DFT results

Formula, Symmetry, Method, Onset of direct absorption at 1 per μm [eV], Calculated onset above band gap [eV], Onset of direct absorption at 10 per μm [eV], Direct absorption at 589 nm [per μm], Efficiency of an ideal solar cell 0.5 μm thick by direct absorption [%]
silver tetraiodozincate, "I-42m, no. 121", r2SCAN+rVV10 shifted to the HSE06 gap, 3.21, 0.04, 4.22, 0.00, 2.6
Cs2TaClF6, "C2/m, no. 12", r2SCAN shifted to the HSE06 gap, 4.65, 0.01, 7.94, 0.00, 0.0
Pb3MnCl8, "C222, no. 21", r2SCAN+U+rVV10 shifted to the HSE06 gap, 3.64, 0.08, 3.98, 0.00, 0.7
KCe(SO4)2·H2O, "P2_1/c, no. 14", r2SCAN+U shifted to the HSE06 gap, 7.12, 2.33, 8.11, 0.00, 0.0
Mg2PaN3, Immm, r2SCAN shifted to the HSE06 gap, 3.31, 0.21, 3.92, 0.00, 2.2
Na6UMo4O18, "P-1, no. 2", r2SCAN shifted to the HSE06 gap, 4.32, 0.05, 4.65, 0.00, 0.0
KSrMoF6, "P-31c, no. 163", r2SCAN+U shifted to the HSE06 gap, 6.98, 2.64, 8.33, 0.00, 0.0
CaInAlF6, "P312, no. 149", r2SCAN shifted to the HSE06 gap, 5.26, 0.14, 5.29, 0.00, 0.0
NaTl3MnCl6, "R-3c, no. 167", r2SCAN+U+rVV10 shifted to the HSE06 gap, 4.61, 0.10, 5.02, 0.00, 0.0
sodium dihydrogen phosphate, "P2_1/c, no. 14", r2SCAN shifted to the HSE06 gap, 8.18, 0.91, 9.04, 0.00, 0.0
RaPa2S6, "P-31m, no. 162", r2SCAN+rVV10 shifted to the HSE06 gap, 2.98, 0.10, 3.20, 0.00, 4.8
CaMnF6, "C2/m, no. 12", r2SCAN+U shifted to the HSE06 gap, 5.70, 0.12, 6.41, 0.00, 0.0
Tutton salt Rb2Zn(SeO4)2·6H2O, -, r2SCAN shifted to the HSE06 gap, 6.95, 0.90, 7.39, 0.00, 0.0
Ba2CuTi2F14, C2/c, r2SCAN shifted to the HSE06 gap, 5.84, 0.76, 5.88, 0.00, 0.0
monoclinic Li6PS5I, -, r2SCAN shifted to the HSE06 gap, 4.23, 0.82, 4.84, 0.00, 0.2
CaHAt2, P-1, r2SCAN+rVV10 shifted to the HSE06 gap, 4.64, 0.23, 4.93, 0.00, 0.0
MgMnInCl5, "C2/c, no. 15", r2SCAN+U+rVV10 shifted to the HSE06 gap, 4.50, 0.23, 4.80, 0.00, 0.0
KLuCr2O8, "P-3m1, no. 164", r2SCAN shifted to the HSE06 gap, 4.05, 0.07, 4.13, 0.00, 0.0
RbAg2YCl6, R3, r2SCAN+rVV10 shifted to the HSE06 gap, 4.83, 0.90, 5.02, 0.00, 0.0
FeScO3, Pnma, r2SCAN+U shifted to the HSE06 gap, 3.61, 0.03, 3.89, 0.00, 0.8
KCN4HO5, "Cc, no. 9", r2SCAN shifted to the HSE06 gap, 4.54, 0.03, 4.58, 0.00, 0.0
Li4CoTiO6, "C2, no. 5", r2SCAN+U shifted to the HSE06 gap, 3.07, 0.11, 3.48, 0.00, 3.7
TlBiF4, P21/m, r2SCAN shifted to the HSE06 gap, 4.98, 0.23, 4.99, 0.00, 0.0
Ta3AsP6O24, R3, r2SCAN shifted to the HSE06 gap, 4.02, 0.06, 4.67, 0.00, 0.0
C4H12Cl2PdS2, "P2_1/c, no. 14", r2SCAN+rVV10 shifted to the HSE06 gap, 3.68, 0.10, 4.15, 0.00, 0.6
silver molybdate, "Cm, no. 8", r2SCAN shifted to the HSE06 gap, 3.62, 0.56, 4.01, 0.00, 0.9
VBr2·2H2O, "C2/m, no. 12", r2SCAN+U+rVV10 shifted to the HSE06 gap, 4.98, 1.05, 5.73, 0.00, 0.0
Y2SiO4S, "Pbcm, no. 57", r2SCAN shifted to the HSE06 gap, 3.73, 0.03, 3.93, 0.00, 0.4
potassium iron(III) sulfate, "P-3, no. 147", r2SCAN+U shifted to the HSE06 gap, 3.83, 0.10, 3.90, 0.00, 0.3
C14H14N2O4Zn, "P-1, no. 2", r2SCAN+rVV10 shifted to the HSE06 gap, 3.92, 0.16, 4.75, 0.00, 0.1
Tl2CdI2Cl2, "I4/mmm, no. 139", r2SCAN shifted to the HSE06 gap+SOC, 3.23, 0.49, 3.82, 0.00, 2.4
KNaHg2Br6, "R-3, no. 148", r2SCAN+rVV10 shifted to the HSE06 gap, 3.57, 0.01, 4.02, 0.00, 1.0